Computed values

The (001) surface plane of scheelite-type strontium molybdate(VI) was studied in r2SCAN+rVV10, where its cation-site adsorption energy of CO relative to that of H2O equals 0.51 eV, its E_ad of CO on a metal(loid) cation equals -0.38 eV and its E_ad of H2O on a metal(loid) cation equals -0.89 eV.